Rb2GeCl4Br2 (I4/mmm) was studied in HSE06, where its calculated widest gap near the Fermi level equals 2.620 eV and its calculated gap between filled and empty levels equals 2.618 eV.

Within HSE06, ordered YSc1.5In0.5N3 (Pm) is found to have a calculated widest gap near the Fermi level of 1.461 eV and a calculated gap between filled and empty levels of 1.461 eV.

Within HSE03, SeS2 (selenium disulfide) (P1) is found to have a calculated widest gap near the Fermi level of 1.997 eV and a calculated gap between filled and empty levels of 1.997 eV.

Within HSE06, a neutral P vacancy (site 4 of 4) in GaAl5P4As2 (P3m1) (36-atom cell) (remark: doubtful) is found to have a calculated widest gap near the Fermi level of 0.761 eV and a net spin moment of the cell of 1 μB.